First-principles data

Task: estimate the optB88-vdW result for GeHfNiSi (#6) (at the lattice parameters of TiNiGeSi).
Answer: mean density of states in a window of roughly ±0.2 eV centred on E$_{F}$ 0.477 states/eV per atom

Task: estimate the DFT-PBEsol result for δ2-MoN ([11$\bar{2}$0] axis strained by +3%, remaining dimensions unchanged).
Answer: mean density of states in a window of roughly ±0.2 eV centred on E$_{F}$ 0.482 states/eV per atom, ⟨v$_{F}$⟩ 6.714 10⁵ m/s and uniaxial tensile stress (negative in compression) 16.98 GPa

Q: What does WC give for V2Se5 (I4/mmm)?
A: The mean density of states in a window of roughly ±0.2 eV centred on E$_{F}$ is 0.741 states/eV per atom.

Q: What does DFT-PBE give for CsCl-type AgLa (-1% (001) biaxial strain)?
A: The mean density of states in a window of roughly ±0.2 eV centred on E$_{F}$ is 1.100 states/eV per atom, the ⟨v$_{F}$⟩ is 4.392 10⁵ m/s, the strain energy is 0.813 meV/atom and the average of the two in-plane principal stresses (tension taken as positive) is -0.333 GPa.

Task: estimate the DFT-PBE result for N$_{3}$Nb$_{5}$V (#8) (+0.75% (001) biaxial strain).
Answer: mean density of states in a window of roughly ±0.2 eV centred on E$_{F}$ 0.465 states/eV per atom, strain energy 1.915 meV/atom and average of the two in-plane principal stresses (tension taken as positive) 3.121 GPa

Task: estimate the DFT (LDA) result for HfNbSi$_{4}$Ti$_{2}$ (#47) (pressurized to 6 GPa).
Answer: mean density of states in a window of roughly ±0.2 eV centred on E$_{F}$ 0.543 states/eV per atom

Q: What does DFT-PBEsol give for V2MoRu (Fm-3m) (at 3 GPa)?
A: The mean density of states in a window of roughly ±0.2 eV centred on E$_{F}$ is 0.520 states/eV per atom.

Q: What does DFT-r2SCAN give for SnCdSe2 (P4/mmm) (-1.2% uniaxial strain along [001])?
A: The mean density of states in a window of roughly ±0.2 eV centred on E$_{F}$ is 0.166 states/eV per atom, the strain energy is 1.468 meV/atom and the uniaxial tensile stress (negative in compression) is -1.489 GPa.

Task: estimate the DFT-PBE result for CoMo (#123).
Answer: mean density of states in a window of roughly ±0.2 eV centred on E$_{F}$ 0.863 states/eV per atom, degree of spin polarisation around E$_{F}$ -35.45 % and maximum local spin moment 1.785 Bohr magnetons

Q: What does WC give for Pb2TiFeO6 (P4/mmm)?
A: The mean density of states in a window of roughly ±0.2 eV centred on E$_{F}$ is 0.161 states/eV per atom, the degree of spin polarisation around E$_{F}$ is -46.56 % and the maximum local spin moment is 2.709 Bohr magnetons.

Task: estimate the WC result for a sheet of STe$_{3}$Ti$_{2}$ (both in-plane lattice constants changed by +1.5%).
Answer: mean density of states in a window of roughly ±0.2 eV centred on E$_{F}$ 0.559 states/eV per atom, strain energy 1.662 meV/atom and mean normal membrane stress (tension positive) 0.847 N/m

Q: What does DFT-PBE give for FeNi$_{5}$ (#164) (uniaxial [0001] strain of -2.4%)?
A: The mean density of states in a window of roughly ±0.2 eV centred on E$_{F}$ is 1.377 states/eV per atom, the degree of spin polarisation around E$_{F}$ is -74.88 %, the maximum local spin moment is 2.515 Bohr magnetons, the strain energy is 6.629 meV/atom and the uniaxial tensile stress (negative in compression) is -7.936 GPa.

Q: What does DFT-PBEsol give for NbN (P63mc) (at 3 GPa)?
A: The mean density of states in a window of roughly ±0.2 eV centred on E$_{F}$ is 0.288 states/eV per atom and the ⟨v$_{F}$⟩ is 3.278 10⁵ m/s.

Q: What does SCAN give for AgCoO$_{2}$ (#123) (pressurized to 16 GPa) (remark: not the ground state)?
A: The mean density of states in a window of roughly ±0.2 eV centred on E$_{F}$ is 0.354 states/eV per atom, the ⟨v$_{F}$⟩ is 5.777 10⁵ m/s, the degree of spin polarisation around E$_{F}$ is -23.79 % and the maximum local spin moment is 2.640 Bohr magnetons.

Q: What does DFT-PBEsol give for BiLaO$_{6}$Ti$_{2}$ (#155)?
A: The mean density of states in a window of roughly ±0.2 eV centred on E$_{F}$ is 0.404 states/eV per atom.

Q: What does DFT-PBE give for a sheet of NbTe$_{4}$W (both in-plane lattice constants changed by +2%) (remark: doubtful: the average over energy may be far from the value at the Fermi level itself, and can even change the other way)?
A: The mean density of states in a window of roughly ±0.2 eV centred on E$_{F}$ is 0.676 states/eV per atom.